Calculated properties

crystal, system, theory, remark, quadrupole coupling C_Q of ¹¹⁵In [MHz]
amorphous InGaZnO4 of low density (5.24 g/cm³), "In atom (bonded to 5 O at 2.06 to 2.45 Å), defect-free, quenched sample 1", HSE06 on r2SCAN geometries, "such values missed their lab check, which had only other elements; a learned potential made the glass; the sign means little, as η is near 1", -247